Simulation summary

monoclinic Tl₂HgBr₄ [C2/m] | GGA-PBEsol | lowest zone-center optical phonon frequency (negative if imaginary) 20.98 1/cm | relative permittivity ε_r (electronic contribution, averaged over directions) 5.500 | mean long-wavelength refractive index 2.345
tetragonal Sr₂Rh₄AgSn₃ [P4̄m2], neutral silver-on-rhodium antisite (site 2 of 3), supercell size: 30 atoms | r²SCAN | average nearest-neighbor outward relaxation at the defect site 0.108 angstrom | maximum change in position of a host atom 0.109 angstrom
orthorhombic ScSeCl [Pmmn] | r2SCAN+D3(BJ) | mean atomic volume 25 Å³/atom
monoclinic YPd₃Au₄ [C2/m], neutral yttrium-on-palladium antisite (next to 8 Au and 4 Pd), supercell size: 32 atoms | r²SCAN | average nearest-neighbor outward relaxation at the defect site 0.053 angstrom | maximum change in position of a host atom 0.114 angstrom
Sc8Ir2CuAu3In2 [Pm] | SevenNet-l3i5 (machine-learned potential) | arithmetic mean of the Voigt and Reuss shear moduli 18.63 GPa | VRH Young's modulus 52.26 GPa | highest phonon frequency at q = 0 for the cell used in the calculation 234.3 1/cm | ΔH_mix relative to Sc₄IrCu₂In (R3̄m) and Sc₄IrAu₂In (R3̄m) -7.555 meV per atom | isotropic Poisson ratio (VRH) 0.403 | aggregate compressional wave velocity V_P 3.652 km s⁻¹
rhombohedral PdNiF₆ [R3̄] | r2SCAN+rVV10 | magnetic moment 0.2 Bohr magnetons per atom; vs measured: saturation moment per atom 0.177 μB (LiSbF6 type, 4.2 K, magnetization vs 1/H)
Au3In4Sb2 [Immm], (010) surface, 4.7 Å film | HSE | work function 4.5 eV
SnGeTe₃, indium atom occupying a germanium lattice site in a sheet, 1 out of 6 | r²SCAN (remark: doubtful: the average over energy may be far from the value at the Fermi level itself, and can even change the other way) | density of states N(E) averaged over approximately E_F ± 0.4 eV 0.377 states/eV per atom
tetragonal SnGeSi₂O₈ [P4̄], nitrogen atom occupying an oxygen lattice site (next to 1 Si), 1 out of 16 | HSE (remark: doubtful: it includes the strain energy of another functional's geometry) | substitution energy E_sub 5.0 eV
PdNi4 [I4/mmm] | r²SCAN | magnetic moment 0.7 Bohr magnetons per atom
In5GaP3As3 [Pmm2], Te substituting for P (site 3 of 3), 1 in 6 | SevenNet-0+D3(BJ) (machine-learned potential) | substitution energy E_sub 0.3 eV
rhombohedral Zr₃V₂C₅ [R3̄m], neutral carbon vacancy (next to 6 V), 40-atom host supercell, chemical potentials taken from the elemental phases | mBEEF (remark: doubtful: it includes the strain energy of another functional's geometry) | defect formation enthalpy ΔH_f -0.4 eV
orthorhombic La₄AsPTe₂ [Pmm2] | HSE03 | mean atomic volume 31 Å³/atom
rhombohedral Pt₃NiO₈ [R3̄m], atomically thin sheet, 1-layer | vdW-DF2 (remark: doubtful: it includes the strain energy of another functional's geometry) | formation energy per atom -0.6 eV/atom
orthorhombic TiMo₅PtAl [Pmm2], neutral molybdenum-on-platinum antisite, 32-atom host supercell, chemical potentials taken from the elemental phases | HSE (remark: doubtful: it includes the strain energy of another functional's geometry) | defect formation enthalpy ΔH_f 1.1 eV
trigonal Ca₂Pd₆Ge₃ [P31m], neutral germanium-on-palladium antisite (10-fold site), 33-atom host supercell, chemical potentials taken from the elemental phases | HSE (remark: doubtful: it includes the strain energy of another functional's geometry) | defect formation enthalpy ΔH_f 0.5 eV